DFT results

crystal	symmetry	theory	remark	energy of formation [eV/atom]	expt.
SrCu₂SiS₄	I4̄2m	optB88-vdW	doubtful: it includes the strain energy of another functional's geometry	-1.05	-
Cs₂AlVTe₄	C2	PET-OMat-S (machine-learned potential)	-	-0.72	-
K₂AlInTe₄	I4̄2m	SevenNet-0 (machine-learned potential)	-	-0.78	-
Ru2ZnAl3	Cmmm	LAK	doubtful: it includes the strain energy of another functional's geometry	-0.60	-
AgH₃NBr	P2₁/m	DFT-PBEsol	-	-0.44	-
ReTiMo₂Te₈	Pmm2	DFT-HSE06	doubtful: it includes the strain energy of another functional's geometry	-0.29	-
MgCdSeS	P1	DFT-HSE06	-	-1.08	-
Ba₄Li₃AgSb₄	Imm2	r2SCAN+rVV10	-	-1.09	-
Cd₇STe₆	R3̄m	DFT (LDA)	-	-0.29	-
Pt2AgB	Cmmm	DFT-r2SCAN	-	-0.07	-
Lu₂ScSn₃O₆	C2/m	DFT-HSE06	-	-2.47	-
SrLa₂ZrO₆	R3	optB86b-vdW	-	-3.55	-
Ca₂MgBiAs	Cmc2₁	PET-OMAD-S (machine-learned potential)	-	-0.91	-
Mn₂Hg₂SeTe₃	P3m1	MACE-MPA-0 (machine-learned potential)	not the ground state	-0.17	-
ScAuGaAl₄	P4/mmm	DFT-HSE06	-	-0.35	-
hexagonal HfB₂	-	DFT-HSE06	-	-1.09	formation enthalpy -80 kcal/mol (298 K)